DFT results

a-Ga-Zn-O (Ga:Zn = 1:2) containing an O_i defect, mean over sites
functional: HSE06 (relaxed in HSE06)
remark: a learned potential made the glass; not checked against measurements; it may sooner change its charge at most sites; a lower hop is often missed
lowest single-hop barrier (charge 0, the O-O bond passes to another pair of O): 1.49 eV

Cl on O's site in amorphous In-Ga oxide (In:Ga = 1:1), mean over sites
functional: HISS
remark: a learned potential made the glass; not checked against measurements; a lower hop is often missed; one hop doesn't show how mobile it is
minimum hopping barrier Eb of Cl in charge state +1: 2.03 eV

interstitial O in amorphous In-Ga-Zn oxide (In:Ga:Zn = 3:1:1), mean over sites
functional: HISS
remark: a learned potential made the glass; not checked against measurements; it may sooner change its charge at most sites; a lower hop is often missed
lowest single-hop barrier (charge -2, the spare oxide ion moves on): 0.96 eV
lowest single-hop barrier (charge 0, the O-O bond passes to another pair of O): 1.75 eV

Cl on O's site in amorphous Ga-Zn oxide (Ga:Zn = 5:1), mean over sites
functional: DD-PBE0
remark: a learned potential made the glass; not checked against measurements; a lower hop is often missed; one hop doesn't show how mobile it is
minimum hopping barrier Eb of Cl in charge state +1: 1.65 eV

V_O containing one H in amorphous In_3Si_1Zn_2O_x, mean over sites
functional: DD-PBE0
remark: a learned potential made the glass; not checked against measurements
lowest saddle-point energy relative to the metal-bound H state for a single hop to a hydroxyl, q = +1: 1.15 eV
lowest Em for one H jump from metal to metal, charge +1: 1.39 eV

F interstitial in low-density amorphous InGaZnO4 (5.53 g/cm³), mean over 3 sites with 1 In + 1 Zn around the defect's anion
functional: DFT-HSE06
remark: a learned potential made the glass; not checked against measurements; a lower hop is often missed; one hop doesn't show how mobile it is
minimum hopping barrier Eb of F in charge state -1: 1.38 eV

vacant O site in amorphous In–Si oxide (In:Si = 14:1), mean over sites
functional: DFT-HSE06
remark: a learned potential made the glass; not checked against measurements
minimum single-hop barrier for vacancy migration, q = +2: 0.54 eV

vacant O site in amorphous In–W oxide (In:W = 5:1), mean over 6 sites with 3 In around the O site
functional: DFT-HSE06
remark: a learned potential made the glass; not checked against measurements
minimum single-hop barrier for vacancy migration, q = +2: 0.44 eV

a-In-Zn-O (In:Zn = 1:2) containing an Cl_i defect, mean over sites
functional: HISS
remark: a learned potential made the glass; not checked against measurements; a lower hop is often missed; one hop doesn't show how mobile it is; the sites that gave a value needn't be typical
minimum hopping barrier Eb of Cl in charge state -1: 1.02 eV